First-principles data

[DFT-r2SCAN] HfCo2B2 [I4/mmm]: net magnetic moment μ = 0.0 μB/atom
[r²SCAN+rVV10] ThNCl (thorium nitride chloride) [P4/nmm]: G-modulus = 48 GPa, E-modulus = 124 GPa